When ordered Si$_{1.5}$Ge$_{0.5}$C [I$\bar{4}$m2] is calculated with MACE-MPA-0 (machine-learned potential), the VRH shear modulus G is 65.55 GPa, the Hill Young's modulus E$_H$ is 170.7 GPa, the elastic constant C$_{11}$ is 243.8 GPa, the elastic constant C$_{12}$ is 69.61 GPa, the elastic constant C$_{13}$ is 111.0 GPa and the elastic constant C$_{33}$ is 226.1 GPa.
When Sc$_3$InAlN$_5$ [I4mm] is calculated with DFT-LDA, the a-axis length is 3.119 Å, the unit-cell parameter c is 22.02 Å, the volumetric mass density is 5.374 g cm⁻³, the average nearest-neighbor distance is 2.112 Å and the closest atom–atom distance is 2.007 Å.
When A15 Nb$_3$Sn is calculated with WC (remark: doubtful: the average over energy may be far from the value at the Fermi level itself, and can even change the other way), the density of states N(E) averaged over approximately E$_F$ ± 0.4 eV is 1.196 states/eV per atom.
We ran GGA-PBEsol on TiO$_2$(10$\bar{1}$1) [P3$_1$21] (film 3.9 angstroms in thickness) and found that its calculated electronic band gap is 2.71 eV. In experiments on bulk TiO2 (phase not stated), the band gap is 3.0 eV (bulk).
When a neutral Ga$_\text{Hf}$ center in Hf$_3$Ti$_2$Ga$_3$ [P6$_3$/mcm] (32-atom supercell, referenced to the pure elements) is calculated with GGA-PBEsol, the formation energy E$_f$ is 0.78 eV.
When a neutral Ge-on-Si antisite (next to 3 Si and 1 Sn) in Si3GeSn2 [P3m1] (24-atom cell) is calculated with GGA-PBEsol (remark: doubtful), the density of states N(E) averaged over approximately E$_F$ ± 0.4 eV is 0.233 states/eV per atom.
When Ti substituting for Sb in Sb2O5 [C2/c] (1 in 8) is calculated with r²SCAN (remark: doubtful), the substitution energy is -3.64 eV.
When B1 YN is calculated with TPSS, the calculated widest DOS gap near the Fermi level E$_F$ is 0.213 eV and the calculated E$_{gap}$ (HOMO-LUMO) is 0.213 eV. As measured, it has a band gap of 1.5 eV.
When ordered In$_{0.5}$Ga$_{0.5}$S(100) [Pmn2$_1$] (film 7.5 angstroms in thickness) is calculated with HSE06@PBE, the calculated electronic band gap is 2.13 eV.
We ran GGA-PBEsol on CrB-type SrSi(001) (film 6.1 angstroms in thickness) and found that its density of states N(E) averaged over approximately E$_F$ ± 0.2 eV is 1.088 states/eV per atom.
When a neutral V$_\text{N}$ center (next to 1 Mo and 3 W) in ordered W$_{0.5}$Mo$_{0.5}$N [P3m1] (36-atom supercell, referenced to the pure elements) is calculated with r2SCAN+SOC (remark: doubtful: it includes the strain energy of another functional's geometry), the formation energy E$_f$ is 1.27 eV.
When chalcopyrite CdGeAs$_2$ [I$\bar{4}$2d] is calculated with HSEsol, the calculated minimum direct band gap is 0.366 eV. Experimentally, CdGeAs2 (I-42d) has a band gap of 0.54 eV (298 K).
We ran GGA-PBEsol on GaAl$_2$AsSb$_2$(100) [Imm2] (film 4.2 angstroms in thickness) and found that its calculated electronic band gap is 1.45 eV.
We ran GGA-PBE on a neutral Sn$_\text{i}$ center in SnO$_2$ [P4$_2$/nmc] (cell size N$_{atoms}$ = 24) and found that its max. displacement of host atoms is 0.387 Å.
We ran ADP (force field) on the (11-20) surface of TaCu [R-3m] (6.9 Å film) and found that its γ$_{surf}$ is 2.21 J/m2.
We ran GGA-PBE on La$_3$ScGe$_3$(11$\bar{2}$0) [P$\bar{6}$m2] (film 11.7 angstroms in thickness) and found that its density of states N(E) averaged over approximately E$_F$ ± 0.2 eV is 0.650 states/eV per atom.
We ran GGA-PBE on TiCrC$_2$(11$\bar{2}$0) [R$\bar{3}$m] (film 8.8 angstroms in thickness) (remark: doubtful) and found that its electron work function is 4.23 eV.
We ran GGA-PBEsol on Ti$_2$NbN$_3$ [I4/mmm] and found that its density of states N(E) averaged over approximately E$_F$ ± 0.2 eV is 0.434 states/eV per atom.
When MgHg$_3$ZnTe$_5$(100) [Imm2] (film 6.8 angstroms in thickness) is calculated with r²SCAN, the electron affinity (EA) is 3.88 eV.
When ordered Cd$_{0.5}$Zn$_{0.5}$Te(11$\bar{2}$0) [P3m1] (film 11.3 angstroms in thickness) is calculated with PET-OMat-S+D3(BJ) (machine-learned potential), the γ$_{surf}$ is 0.33 J/m2.
We ran GGA-PBE on CuFeOSe [P3m1] (remark: not the ground state) and found that its density of states N(E) averaged over approximately E$_F$ ± 0.2 eV is 0.651 states/eV per atom, its mean Fermi velocity ⟨v$_F$⟩ is 2.185 10⁵ m/s, its spin polarization ratio near the Fermi energy is -51.88 % and its largest local magnetic moment (spin contribution) is 3.279 μB.
We ran GGA-PBE on a Br$_\text{S}$ center in BaSeS [Cc] (1-in-8 replacement) and found that its substitution energy is -0.57 eV.
We ran optB88-vdW on a neutral V$_\text{Te}$ center (site 3 of 8) in NbW$_3$Te$_8$ [Pm] (cell size N$_{atoms}$ = 24) and found that its density of states N(E) averaged over approximately E$_F$ ± 0.4 eV is 0.420 states/eV per atom.
We ran GGA-PBE on a slab cut parallel to the (100) plane of Cu$_3$Sb (≈9-Å-thick layer) and found that its electron work function is 4.33 eV.